DFT results

Q: What does r2SCAN give for Nd6ScMg22 (R3m)?
A: The shear modulus is 21 GPa and the Young's modulus is 54 GPa.

Q: What does r2SCAN give for the (0001) face of CaNi5Pt42 (P-6m2)?
A: The surface energy is 1.2 J/m2.

Task: estimate the r2SCANh result for Sr8Bi8O19 (P2_1/m).
Answer: formation energy -2.1 eV/atom

Q: What does r2SCAN+rVV10 give for the (210) surface of RuTeSe (P213)?
A: The surface energy is 1.5 J/m2.

Q: What does HSE06 give for YTh2GeSi4 (Cmcm)?
A: The magnetic moment is 0.0 μB/atom.

Task: estimate the r2SCAN result for CaHf(BO3)2 (R-3).
Answer: formation energy -3.2 eV/atom

Task: estimate the r2SCAN+U result for Ni3O4 (Cmmm).
Answer: shear modulus 89 GPa and Young's modulus 226 GPa

Q: What does HISS give for Cu2ZnGe5P8 (P-4)?
A: The calculated band gap by HISS is 0.77 eV.

Q: What does r2SCAN give for Zr9Si7O32 (I-42m)?
A: The shear modulus is 86 GPa and the Young's modulus is 229 GPa.

Q: What does r2SCAN give for the point defect He_i in ZrPtGe (F-43m) (remark: in a cell of 12 atoms)?
A: The binding energy of one added He atom is -1.05 eV and the volume that one added He atom takes up is 2.7 Å³.

Task: estimate the r2SCAN result for a dilute Cu solute in Ti3TaN4 (Pm-3m).
Answer: heat of solution of Cu 1.10 eV, heat of solution of Cu at saturation 1.10 eV, change of volume by one atom of Cu -1.2 Å³ and excess of the heat at saturation over that from the element 0.00 eV

Q: What does the study of a defect (r2SCAN, along one configuration coordinate) give for the point defect P_S in Cd2Ga2S5 (C2)?
A: The room-temperature width of the acceptor's emission band is 0.40 eV and the defect's Huang-Rhys factor is 25.1.